* (001)-oriented Ta surface [Im-3m, No. 229], 11.5 Å film: DFT-PBEsol electronic density of states near the Fermi level (within about 0.2 eV) 1.056 states/eV per atom
* SrMgPtGa2 [Imm2]: TM electronic density of states near the Fermi level (within about 0.2 eV) 0.542 states/eV per atom
* (100)-oriented Ta3Mo surface [Pmma, No. 51], 11.5 Å film: r2SCAN+SOC electronic density of states near the Fermi level (within about 0.2 eV) 1.063 states/eV per atom
* (110)-oriented Y3Co2Zn surface [P4/mmm, No. 123], 4.7 Å film: mBEEF electronic density of states near the Fermi level (within about 0.2 eV) 0.990 states/eV per atom, near-E_F spin polarization -33.26 %, largest local magnetic moment (spin contribution) 1.286 μB
* (100)-oriented Ga2SbS4 surface [I4/m, No. 87], 10.8 Å film: DFT-PBEsol electronic density of states near the Fermi level (within about 0.2 eV) 0.603 states/eV per atom
* (001)-oriented NbPtGe surface [Pnma, No. 62], 11.2 Å film: r2SCAN+SOC electronic density of states near the Fermi level (within about 0.2 eV) 0.593 states/eV per atom
* (100)-oriented PbTe3 surface [P4/nmm, No. 129], 8.9 Å film: DFT (r2SCAN) (remark: doubtful) electronic density of states near the Fermi level (within about 0.2 eV) 0.372 states/eV per atom
* Hf2GaN [R3m]: vdW-DF3-opt1 electronic density of states near the Fermi level (within about 0.2 eV) 0.361 states/eV per atom, average band velocity magnitude at E_F 4.954 10⁵ m/s
* (10-10)-oriented Sc3NiAl3Si2 surface [P-62m, No. 189], 22.7 Å film: DFT (LDA) electronic density of states near the Fermi level (within about 0.2 eV) 0.432 states/eV per atom
* Rh3Sn4, thin film exposing the (100) face, about 12 Å thick, with Ni for the outermost Rh: DFT-PBEsol electronic density of states near the Fermi level (within about 0.2 eV) 0.579 states/eV per atom
* ZrB2, thin film exposing the (10-11) face, about 13 Å thick, with Ta for the outermost Zr: vdW-DF3-opt1 electronic density of states near the Fermi level (within about 0.2 eV) 0.168 states/eV per atom
* (100)-oriented La4HfAs5 surface [I4, No. 79], 14.1 Å film: DFT-PBEsol electronic density of states near the Fermi level (within about 0.2 eV) 0.254 states/eV per atom
* YIrSn [Pnma], (001) surface, 4.0 Å film: HSE12s electronic density of states near the Fermi level (within about 0.2 eV) 0.266 states/eV per atom
* (010)-oriented ordered ScSe0.8S0.2 surface [Immm, No. 71], 5.3 Å film: hybrid DFT (HSE06) electronic density of states near the Fermi level (within about 0.2 eV) 0.380 states/eV per atom
* (110)-oriented WRhPt surface [Imm2, No. 44], 8.9 Å film: TM electronic density of states near the Fermi level (within about 0.2 eV) 0.912 states/eV per atom
* BaSrPd2P2 [P-3m1], (11-20) surface, 6.2 Å film: WC electronic density of states near the Fermi level (within about 0.2 eV) 0.859 states/eV per atom